Computed values

- Eu3HF5 [Imm2]: DFT-r2SCAN theoretical minimum direct energy gap 0.75 eV
- TlC3F [R-3m]: r2SCAN+rVV10 atomic volume 15.9 A^3/atom